{"formula": "MnCuGa", "sg": "P-62m", "case": "(10-10) surface, 20.1 Å film", "xc": "r2SCAN", "mean nearest-neighbor separation [Å]": 2.535, "geometric slab thickness excluding atomic radii [Å]": 18.60, "shortest interatomic contact [Å]": 2.467}
{"formula": "Cs₃SO₄F", "sg": "P4̄3m", "case": "Se on the F site, 1 in every 4 substituted", "xc": "HSE06", "theoretical widest gap in the density of states around EF [eV]": 4.320, "theoretical occupied-unoccupied gap [eV]": 0.000, "total spin magnetic moment of the cell [μ_B]": 1}
{"formula": "CuIn₂Se₃Cl (010)", "sg": "Cm", "case": "t_film = 10.2 Å", "xc": "LDA", "valence band maximum below the vacuum level [eV]": 5.5}
{"formula": "MgRh₂Si (110)", "sg": "Fm3̄m", "case": "t_film = 6.3 Å", "xc": "PBEsol", "γ_surf [J/m^2]": 1.6}